KNaTe (Pnma), (001) surface, 4.7 Å film by HSE06@PBE => IP 3.7 eV